First-principles data

Within DFT-PBEsol, cubic lead zirconate (Pm-3m) is found to have a density of 8.111 g/cm³, a mean distance to the nearest neighbour of 2.241 Å, a lattice constant a of 4.139 Å and a mean distance from the Zr site to its 6 nearest neighbours of 2.070 Å. When it is measured, the density is 7.9826 g/cm³ (cubic perovskite, 520 K, X-ray density from lattice constant) and a = 4.15 Å (cubic, 573 K).
Within PBE+U, orthorhombic CsMnPdF5 (Imma) is found to have a lattice constant a of 6.790 Å, a lattice constant b of 7.806 Å and a lattice constant c of 10.92 Å.
Within DFT-r2SCAN, rhombohedral lithium hexafluoroarsenate (R-3) is found to have a volume of 13 Å³/atom.
ZrSnO4 (Cmmm) (-3% biaxial strain in the (010) plane, other dimensions held) was studied in rigid-ion Morse (force field), where its lowest optical phonon at the zone centre (negative if imaginary) equals 91.28 cm⁻¹.
Within r2SCAN+D3(BJ), rhombohedral PbSiAs2 (R3m) (pressure: 4.5 GPa) is found to have a lattice constant a of 3.757 Å, a lattice constant c of 25.00 Å, a density of 6.278 g/cm³, a mean distance to the nearest neighbour of 2.406 Å, a shortest distance from As to its first shell of neighbours of 2.271 Å and a longest distance from As to its first shell of neighbours of 2.395 Å.
trigonal TaWS3Se (P3m1) was studied in LAK, where its density of states within about 0.2 eV of the Fermi level equals 0.383 states/eV per atom.
B2 rhodium aluminide was studied in AM05, where its volume equals 13 Å³/atom.
trigonal ordered In0.75Ga0.25S (P3m1) was studied in DFT (LDA) (remark: doubtful: it includes the strain energy of another functional's geometry), where its formation energy equals -0.6 eV/atom.
Within MACE-MPA-0 (machine-learned potential), tetragonal RuNiIrAl2 (I4mm) (remark: doubtful: it relaxed to a cell whose proportions differ from the given one's by over 8%) is found to have a lowest optical phonon at the zone centre (negative if imaginary) of 118.4 cm⁻¹.
Within DFT-PBE, monoclinic Li2Ag3In3 (Cm) ((001) biaxial strain, ε = +1.5%) is found to have an energy relative to the unstrained cell of 1.949 meV/atom and a mean in-plane stress, positive in tension of 1.196 GPa.
cubic magnesium orthotitanate (Fd-3m) (lattice parameters set to Mg2SiO4 values) was studied in DFT-PBEsol, where its theoretical band gap equals 4.7 eV.
trigonal FeNi3Si2 (P-3m1) was studied in SevenNet-0 (machine-learned potential) (remark: without LO-TO splitting), where its highest zone-center phonon frequency equals 343 cm-1.